compound; space group; system; theory; remark; result
Pd3RuGe4; Pm, monoclinic; +2% isotropic strain within the (001) plane; r2SCAN; -; "unit-cell parameter a 5.919 angstrom; lattice constant b 3.414 angstrom; c lattice constant 6.342 angstrom; ρ_calc 9.212 g/cm3; average nearest-neighbour interatomic distance 2.490 angstrom; minimum first-shell distance around Ru 2.446 angstrom"
GaCuSr; P63/mmc, hexagonal; -; HSE06; without LO-TO splitting; highest Γ-point phonon frequency 166 cm⁻¹